Computed values

Within HSE06, a Ga atom (bonded to 3 N at 1.95 to 2.00 Å; 1.9 Å from the defect's centre; 3.5 Å into the GaN from the interface at the Ga face (0001) of GaN) at an N vacancy (charge 0; spin moment 1 μB; 4.2 Å into the GaN from the interface at the Ga face (0001) of GaN) in a stack of pseudomorphic Al₀.₂₅Ga₀.₇₅N/GaN(0001) (remark: one small model of the interface; the alloy is an ordered stand-in) is found to have an intrinsic-atomic-orbital (IAO) charge of Ga (ground state) of 0.62 e.
A Ga atom (bonded to 2 O at 1.84 to 1.97 Å and 2 N at 1.94 to 1.95 Å; 2.1 Å from the defect's centre; 0.3 Å into the GaN from the interface at the Ga face (0001) of GaN) at interstitial H (charge +1; 1.3 Å into the GaN from the interface at the Ga face (0001) of GaN) in a stack of (0001) GaN capped with Al₂O₃ was studied in HSE06 (remark: one small model of the interface; the glass has partly ordered), where its intrinsic-atomic-orbital (IAO) charge of Ga (ground state) equals 0.98 e.
A Ga atom (bonded to 3 O at 1.83 to 1.88 Å and 1 N at 1.87 Å; bonded to the added N; 1.0 Å into the amorphous In3GaZn2O8 from the interface) at N on O's site with added H (charge 0; 0.9 Å into the amorphous In3GaZn2O8 from the interface) in a stack of non-crystalline HfO₂ layer over a non-crystalline In₃GaZn₂O₈ underlayer was studied in HSE06 (remark: one small model of the interface), where its intrinsic-atomic-orbital (IAO) charge of Ga (ground state) equals 0.97 e.
Within HSE06, a Ga atom (bonded to 3 N at 1.93 to 2.00 Å and 1 O at 2.10 Å; 0.0 Å from the defect's centre; 0.7 Å into the Al0.25Ga0.75N from the interface at the metal face (0001) of Al0.25Ga0.75N) at a Ga dangling bond (backed by three N) (charge +1; 0.7 Å into the Al0.25Ga0.75N from the interface at the metal face (0001) of Al0.25Ga0.75N) in a stack of SiO₂ on the polar planes of Al₀.₂₅Ga₀.₇₅N (remark: one small model of the interface) is found to have an intrinsic-atomic-orbital (IAO) charge of Ga (ground state) of 0.98 e.